The band of the antisymmetric C-H stretch of CH3 bonded to Si (the lower in wavenumber of 2 such; 2 modes per cell) at the reacting site after the step SiMe3(NMe2) → SiMe3* + NMe2* on bare AlN(10-10) (0.9 nm² per periodic cell) was studied in DFT-PBEsol (remark: not checked against measurements; the product may have lower forms), where its absolute IR intensity A per cell (E-field perpendicular to the surface) equals 0.1 km/mol.
The band of the Al-F stretch of F bonded to Al (the higher in wavenumber of 2 such; one mode per cell) on a-Al2O3 (7.2 F/nm²) (1.1 nm² per periodic cell) was studied in r²SCAN+rVV10 (remark: not checked against measurements; one small patch, and a learned potential made the glass), where its absolute IR intensity A per cell (E-field perpendicular to the surface) equals 23 km/mol.
Within r²SCAN+rVV10, the band of the rock of CH3 bonded to N (mixed with the bend of OH bonded to Si; the 2nd highest in wavenumber of 4 such; one mode per cell) at the reacting site after the step O-H* + O-Hf(C5H5)(NMe2)2* → (O)2Hf(C5H5)(NMe2)* + HNMe2 (earlier: HfCp(NMe2)3 binds at O-H and loses NMe2 as HNMe2) on amorphous SiO2 with a surface OH density of 4.1 nm⁻² (1.5 nm² per periodic cell) (remark: not checked against measurements; one small patch, and a learned potential made the glass; the product may have lower forms) is found to have an absolute IR intensity A per cell (E-field perpendicular to the surface) of 0.7 km/mol.
Within r²SCAN+rVV10, the band of the rock of CH3 bonded to C (the 2nd highest in wavenumber of 3 such; 2 modes per cell) at the reacting site after the step AsH2C(CH3)3(g) → AsHC(CH3)3* + H* (at two bonded surface atoms (bare Al and bare As)) on clean AlAs(110) (1.4 nm² per periodic cell) (remark: not checked against measurements; the product may have lower forms) is found to have an absolute IR intensity A per cell (E-field perpendicular to the surface) of 1.0 km/mol.
The band of the antisymmetric C-H stretch of CH3 bonded to C (6 modes per cell) at the reacting site after the step N-H* + Hf(NEtMe)4 → N-Hf(NEtMe)3* + HNEtMe on β-Si3N4(0001) with NH2 and NH coverages of 6.0 and 6.0 nm⁻² (1.5 nm² per periodic cell) was studied in DFT-PBEsol (remark: not checked against measurements; the product may have lower forms; rough, from few k-points), where its in-plane IR intensity per cell (x + y) equals 150 km/mol.
Within r²SCAN+rVV10, the band of the antisymmetric B-H stretch of BH2 bonded to Ge and Si (one mode per cell) at the reacting site after the step BH3(g) + H* → BH2* + H2(g) (at a surface Ge atom next to Si) on H-terminated Si(001)-(2×1) (2.4 nm² per periodic cell) (remark: not checked against measurements; this method's intensities are noisy on Si and Ge, and weak ones by twofold or more; the product may have lower forms) is found to have an absolute IR intensity A per cell (E-field perpendicular to the surface) of 9.0 km/mol.
Within DFT-PBEsol, the band of the Ge-H stretch of GeH bonded to three Si (one mode per cell) on Si0.5Ge0.5(100), with OH on each dimer's Si and H on its Ge, on alternate sides of the row (1.2 nm² per periodic cell) (remark: not checked against measurements; one random arrangement of the alloy; rough, from few k-points) is found to have an in-plane IR intensity per cell (x + y) of 110 km/mol.
The band of the antisymmetric C-H stretch of CH3 bonded to Si (6 modes per cell) at the reacting site after the step Si-H* + SiMe3(NMe2) → Si-SiMe3* + HNMe2 on (0001)-oriented SiC (4H polytype) with one hydrogen atom bonded to each uppermost silicon atom (1.0 nm² per periodic cell) was studied in r²SCAN+rVV10 (remark: not checked against measurements; the product may have lower forms), where its absolute IR intensity A per cell (E-field perpendicular to the surface) equals 13 km/mol.
The band of the Ge-Si stretch of Si bonded to three C and Ge (mixed with the motion of the slab's own bonds; one mode per cell) at the reacting site after the step Ge-H* + SiMe3(NMe2) → Ge-SiMe3* + HNMe2 on Ge(100)-(2×1)-H phase with all dimers doubly occupied as H–Ge–Ge–H (1.3 nm² per periodic cell) was studied in rev-vdW-DF2 (remark: not checked against measurements; the product may have lower forms), where its absolute IR intensity A per cell (E-field perpendicular to the surface) equals 2.8 km/mol.
Within rev-vdW-DF2, the band of the Al-Cl stretch of Cl bonded to Al (one mode per cell) at the reacting site after the step MoOCl4 → MoOCl3* + Cl* on pristine Al(111) slab (1.1 nm² per periodic cell) (remark: not checked against measurements; the product may have lower forms) is found to have an absolute IR intensity A per cell (E-field perpendicular to the surface) of 8.5 km/mol.
The band of the bend of SiH bonded to two Ge and Si (2 modes per cell) at the reacting site after the step SiH2Cl2(g) → SiHCl2* + H* (at the two atoms of one dimer (bare Si and bare Si)) on clean Si0.25Ge0.75(001)-2×1 (2.5 nm² per periodic cell) was studied in r²SCAN+rVV10 (remark: not checked against measurements; this method's intensities are noisy on Si and Ge, and weak ones by twofold or more; the product may have lower forms), where its absolute IR intensity A per cell (E-field perpendicular to the surface) equals 0.8 km/mol.
Within DFT-PBEsol, the band of the Si-Si stretch of SiH2 bonded to two Si (mixed with the motion of the slab's own bonds; Si-Si stretch of SiH2 bonded to Si; one mode per cell) at the reacting site after the step Si2H6(g) → Si2H5* + H* (at the two atoms of one dimer (bare Si and bare Si)) on clean Si0.75Ge0.25(001)-2×1 (2.4 nm² cell) (remark: not checked against measurements; the product may have lower forms; rough, from few k-points) is found to have an in-plane IR intensity per cell (x + y) of 31 km/mol.
Within r²SCAN+rVV10, the band of the skeletal bend at C bonded to Mo and O (mixed with the skeletal bend at Mo bonded to five C and O; the 2nd highest in wavenumber of 3 such; one mode per cell) at the reacting site after the step Mo(CO)6 → Mo(CO)5* + CO on hydroxylated monoclinic HfO2(-111) with terminal and bridging OH densities of 2.3 and 2.3 nm⁻² respectively (1.3 nm² per periodic cell) (remark: not checked against measurements; the product may have lower forms) is found to have an absolute IR intensity A per cell (E-field perpendicular to the surface) of 7.2 km/mol.
The band of the symmetric Mo-F stretch of F bonded to three Mo (one mode per cell) at the reacting site before the step F* + H* → HF (earlier: HF dissociates at a bond to H) on pristine Mo(110) slab (1.1 nm² per periodic cell) was studied in rev-vdW-DF2 (remark: not checked against measurements), where its absolute IR intensity A per cell (E-field perpendicular to the surface) equals 2.9 km/mol.
Within r²SCAN+rVV10, the band of the symmetric Si-C stretch of CH3 bonded to Si (one mode per cell) at the reacting site after the step O-H* + SiMe3(NMe2) → O-SiMe3* + HNMe2 on hydroxylated (111) facet of bixbyite-structured In2O3 with 3.4 bridged OH groups/nm² (1.8 nm² per periodic cell) (remark: not checked against measurements; noisy force constants; the product may have lower forms) is found to have an absolute IR intensity A per cell (E-field perpendicular to the surface) of 0.0 km/mol.